{"formula": "MoIrSi", "sg": "F-43m", "xc": "PBE", "incompressibility [GPa]": 219}
{"formula": "InGaAlP3", "sg": "Pmm2", "xc": "PET-OMat-S (machine-learned potential)", "incompressibility [GPa]": 72}